Calculated properties

Crystal, Method, Remark, Result
BCl2 adsorbed on Rh(211), rev-vdW-DF2, "some starts fell apart, so it may be short-lived", "d_min(Cl–Rh), adsorbate Cl to surface Rh 2.52 Å; d_min(B–Rh), adsorbate B to surface Rh 2.06 Å; longest Cl–B bond in the adsorbed species 2.01 Å"
Al(CH3)2ClF on the mixed aluminum/rhodium-terminated RhAl (110) surface, rev-vdW-DF2, -, "d_min(Cl–Rh), adsorbate Cl to surface Rh 2.54 Å; d_min(F–Al), adsorbate F to surface Al 1.87 Å; longest Al–C bond in the adsorbed species 1.96 Å; d(Al–Cl) in the adsorbate 2.28 Å; d(Al–F) in the adsorbate 1.81 Å"